DFT results

C14H18Cl2N2O2Ti (Cc) / r²SCAN+rVV10 shifted to the HSE06 gap / zero-frequency electronic refractive index: 1.74 / optical permittivity ε_opt: 3.04 / n(589 nm): 1.78 / birefringence in the long-wavelength limit: 0.118 / birefringence value (Δn) at λ = 589 nm: 0.129 / Abbe's number: 25
orthorhombic Pb2CaS3 (Immm) / r²SCAN shifted to the HSE06 gap+SOC / zero-frequency electronic refractive index: 3.22 / optical permittivity ε_opt: 10.4 / n(589 nm): 3.71 / birefringence in the long-wavelength limit: 0.386 / birefringence value (Δn) at λ = 589 nm: 0.400 / photon energy at which the direct absorption coefficient reaches 1 μm⁻¹: 1.32 eV
tetragonal NiRb3H5 (P4/mbm) / r²SCAN shifted to the HSE06 gap / zero-frequency electronic refractive index: 1.70 / optical permittivity ε_opt: 2.88 / n(589 nm): 1.75 / birefringence in the long-wavelength limit: 0.004 / birefringence value (Δn) at λ = 589 nm: 0.009 / Abbe's number: 17
cubic perovskite rubidium trifluorocadmate / r²SCAN shifted to the HSE06 gap / zero-frequency electronic refractive index: 1.50 / optical permittivity ε_opt: 2.24 / n(589 nm): 1.51 / Abbe's number: 76 / photon energy at which the direct absorption coefficient reaches 1 μm⁻¹: 7.00 eV / calculated E_onset − E_g: 1.77 eV
Pb3Fe2(PO4)4 (P21/c) / r²SCAN+U shifted to the HSE06 gap / zero-frequency electronic refractive index: 1.88 / optical permittivity ε_opt: 3.55 / n(589 nm): 1.93 / birefringence in the long-wavelength limit: 0.019 / birefringence value (Δn) at λ = 589 nm: 0.021 / Abbe's number: 23
Cs6O2Te (P31m) / r²SCAN+rVV10 shifted to the HSE06 gap / zero-frequency electronic refractive index: 1.93 / optical permittivity ε_opt: 3.73 / n(589 nm): 2.05 / birefringence in the long-wavelength limit: 0.031 / birefringence value (Δn) at λ = 589 nm: 0.055 / photon energy at which the direct absorption coefficient reaches 1 μm⁻¹: 3.01 eV
orthorhombic caesium lead chloride (Pnma) / r²SCAN+rVV10 shifted to the HSE06 gap / zero-frequency electronic refractive index: 1.91 / optical permittivity ε_opt: 3.63 / n(589 nm): 1.98 / birefringence in the long-wavelength limit: 0.023 / birefringence value (Δn) at λ = 589 nm: 0.031 / Abbe's number: 14
monoclinic Al2SrTeO6 (C2/c) / r²SCAN shifted to the HSE06 gap / zero-frequency electronic refractive index: 1.80 / optical permittivity ε_opt: 3.24 / n(589 nm): 1.83 / birefringence in the long-wavelength limit: 0.094 / birefringence value (Δn) at λ = 589 nm: 0.101 / Abbe's number: 36
orthorhombic RaCuCmS3 (Cmcm) / r²SCAN+rVV10 shifted to the HSE06 gap / zero-frequency electronic refractive index: 2.47 / optical permittivity ε_opt: 6.10 / n(589 nm): 2.63 / birefringence in the long-wavelength limit: 0.108 / birefringence value (Δn) at λ = 589 nm: 0.137 / photon energy at which the direct absorption coefficient reaches 1 μm⁻¹: 2.82 eV
triclinic C16H14CdO7 (P-1) / r²SCAN+rVV10 shifted to the HSE06 gap / zero-frequency electronic refractive index: 1.83 / optical permittivity ε_opt: 3.36 / n(589 nm): 1.90 / birefringence in the long-wavelength limit: 0.335 / birefringence value (Δn) at λ = 589 nm: 0.421 / Abbe's number: 16
monoclinic SnHgCl4 (C2/c) / r²SCAN+rVV10 shifted to the HSE06 gap / zero-frequency electronic refractive index: 2.03 / optical permittivity ε_opt: 4.14 / n(589 nm): 2.11 / birefringence in the long-wavelength limit: 0.223 / birefringence value (Δn) at λ = 589 nm: 0.260 / Abbe's number: 17
monoclinic NpPtSr2O6 (C2/m) / r²SCAN shifted to the HSE06 gap / zero-frequency electronic refractive index: 2.26 / optical permittivity ε_opt: 5.12 / n(589 nm): 2.43 / birefringence in the long-wavelength limit: 0.208 / birefringence value (Δn) at λ = 589 nm: 0.357 / photon energy at which the direct absorption coefficient reaches 1 μm⁻¹: 2.63 eV
GdYO3 (Pnma) / r²SCAN shifted to the HSE06 gap / zero-frequency electronic refractive index: 1.97 / optical permittivity ε_opt: 3.86 / n(589 nm): 2.00 / birefringence in the long-wavelength limit: 0.055 / birefringence value (Δn) at λ = 589 nm: 0.058 / Abbe's number: 46
tetragonal PuCaLi2S4 (I-4m2) / r²SCAN shifted to the HSE06 gap / zero-frequency electronic refractive index: 2.47 / optical permittivity ε_opt: 6.11 / n(589 nm): 2.90 / birefringence in the long-wavelength limit: 0.171 / birefringence value (Δn) at λ = 589 nm: 0.331 / photon energy at which the direct absorption coefficient reaches 1 μm⁻¹: 1.78 eV
Li3LaPu2S6 (C2/m) / r²SCAN shifted to the HSE06 gap / zero-frequency electronic refractive index: 2.32 / optical permittivity ε_opt: 5.36 / n(589 nm): 2.46 / birefringence in the long-wavelength limit: 0.204 / birefringence value (Δn) at λ = 589 nm: 0.284 / photon energy at which the direct absorption coefficient reaches 1 μm⁻¹: 2.54 eV
monoclinic RuAgF5 (C2/c) / r²SCAN shifted to the HSE06 gap / zero-frequency electronic refractive index: 1.82 / optical permittivity ε_opt: 3.32 / n(589 nm): 1.99 / birefringence in the long-wavelength limit: 0.141 / birefringence value (Δn) at λ = 589 nm: 0.222 / photon energy at which the direct absorption coefficient reaches 1 μm⁻¹: 2.49 eV